Within transition-state theory on ωB97M-V//r2SCAN+rVV10, the reaction OH* + Hhfac → hfac* + H2O (Hhfac = hexafluoroacetylacetone (enol)) on amorphous HfO$_2$ with 6.7 OH per 100 Å² of surface (supercell area 1.19 nm², p$_{gas}$ = 10 Pa) (remark: r2SCAN+rVV10 missed its lab check on sticking probabilities; one patch of a glass that a learned potential made; other bonds change too) is found to have a log10 of the net rate per site in s⁻¹, ignoring competing reactions (350 °C) of 4.1 and a log10 of the net rate per site in s⁻¹, ignoring competing reactions (450 °C) of 3.9. The reaction Y(MeCp)3 → C18H20Y* + H* (by C-H scission; Y(MeCp)3 = tris(methylcyclopentadienyl)yttrium) at a full inhibitor layer of aniline (bound by aniline → C6H6N* + ½ H2; 2.7 per nm²), less one molecule per cell, on bare W(110) (1.48 nm² cell, gas at 10 Pa) was studied in transition-state theory on rev-vdW-DF2//r2SCAN+rVV10 (remark: not checked against measurements; an unconfirmed saddle; assumes that the H is carried off; with estimated vibrations), where its log10 of the net rate per site in s⁻¹, ignoring competing reactions (150 °C) equals 4.1, its log10 of the net rate per site in s⁻¹, ignoring competing reactions (250 °C) equals 4.1 and its log10 of the net rate per site in s⁻¹, ignoring competing reactions (350 °C) equals 4.0. Within transition-state theory on optB88-vdW//r2SCAN+rVV10, Mo(CO)6 adsorbed on a full inhibitor layer of iodoethane (bound by EtI → C2H5* + I*; 1.7 per nm²) on TiN (100), bare (supercell area 1.78 nm², p$_{gas}$ = 10 Pa) (remark: not checked against measurements; its electronic state is in doubt; with estimated vibrations) is found to have a log10 of the equilibrium fractional coverage by the intact molecule, ignoring reactions (250 °C) of -1.8. Within transition-state theory on r2SCAN+rVV10, the reaction O-[C3H9Si]* + Hf(NMe2)4 → O-Hf(NMe2)3* + [C3H9Si]NMe2 (Hf(NMe2)4 = tetrakis(dimethylamido)hafnium) at a full inhibitor layer of (dimethylamino)trimethylsilane (bound by SiMe3(NMe2) → SiC3H9* + C2H6N*; 1.1 per nm²) on Ru(0001) with a (2×2) overlayer of 0.25 ML O in hcp hollow sites (supercell area 1.76 nm², p$_{gas}$ = 10 Pa) (remark: not checked against measurements; the separated products may be too high; with estimated vibrations) is found to have a Arrhenius activation energy of desorption of the gaseous product (250 °C) of 1.37 eV, a log10 of the prefactor of desorption of the gaseous product in s⁻¹ (250 °C) of 19.9 and a log10 of the rate constant of desorption of the gaseous product in s⁻¹ (250 °C) of 6.6. Within optB88-vdW//r2SCAN+rVV10, HfCl4 adsorbed on a full inhibitor layer of butanethiol (bound by BuSH → C4H9S* + ½ H2; 5.9 per nm²) on clean Cu(100) (1.01 nm² surface unit cell) (remark: not checked against measurements) is found to have a molecular adsorption energy (negative if bound) of -0.45 eV. The reaction O-H* + RuCpEt(CO)2 → O-Ru(C5H5)(CO)2* + C2H6 (RuCpEt(CO)2 = dicarbonyl(cyclopentadienyl)(ethyl)ruthenium) at a full inhibitor layer of bis(dimethylamino)dimethylsilane (bound by SiMe2(NMe2)2 + H* → SiC4H12N* + C2H7N; 2.1 per nm²), less one molecule per cell, on amorphous SiO$_2$ with 4.1 OH per 100 Å² of surface (supercell area 1.45 nm², p$_{gas}$ = 10 Pa) was studied in transition-state theory on HSE06-D3(BJ)//r2SCAN+rVV10 (remark: not checked against measurements; one patch of a glass that a learned potential made; the reference layer relaxed to a lower form; the slab has a lower form; with estimated vibrations), where its Arrhenius activation energy of the reaction from the adsorbed state (250 °C) equals 1.85 eV, its log10 of the rate constant of the reaction from the adsorbed state in s⁻¹ (250 °C) equals -5.0, its log10 of the reverse rate constant in s⁻¹ (250 °C) equals -5.1, its Arrhenius activation energy of desorption of the gaseous product (250 °C) equals 0.14 eV, its log10 of the rate constant of desorption of the gaseous product in s⁻¹ (250 °C) equals 12.6 and its log10 of the reaction probability per collision (250 °C) equals -16.0.